| Formula | Symmetry | System | Theory | Remark | Result |
|---|---|---|---|---|---|
| RbTe3 | C2/m, #12 | - | GGA-PBEsol | - | mean bond length between the Rb site and its 9 nearest neighbours 3.833 Å |
| YTi4Mn5 | P4/mmm, #123 | - | PET-OMat-S (machine-learned potential) | - | volume 14.8 A^3/atom |
| Zr3CN2 | P-6m2, #187 | - | r²SCAN | - | enthalpy of formation -1.58 eV/atom |
| C34H22S4 | C2/m, #12 | at 1.5 GPa | HSE06+D3(BJ) | - | theoretical E_g^dir 1.083 eV; hole effective mass (harmonic mean over directions) 0.886 m_e |
| PtAgCuAl | Pmmm, #47 | - | r²SCAN | - | enthalpy of formation -0.38 eV/atom |
| S2I | C2/m, #12 | - | GW (G₀W₀@r2SCAN) | - | theoretical E_g^dir 1.675 eV |
| LaRuSi2 | Cmcm, #63 | - | SCAN | doubtful: it includes the strain energy of another functional's geometry | enthalpy of formation -0.76 eV/atom |
| AgPt | P4/mmm, #123 | - | GGA-PBEsol | doubtful | average Fermi velocity 5.258 10⁵ m/s |
| NpBi2 | Cmce, #64 | - | GGA-PBEsol | - | density of states within about 0.4 eV of the Fermi energy 2.481 states/eV per atom; spin polarization P close to the Fermi level 82.99 %; largest on-site spin moment 3.682 Bohr magnetons |
| Eu4Sn3S2Te5 | Cm, #8 | - | GGA-PBEsol | - | mean bond length between the Eu site and its 6 nearest neighbours 3.101 Å |
| SrIr2B2 | Fddd, #70 | - | r²SCAN | - | density of states within about 0.2 eV of the Fermi energy 0.160 states/eV per atom |
| ordered Co2AlSi1.5Ge0.5 | Cm, #8 | - | optPBE-vdW | - | volume 12.8 A^3/atom |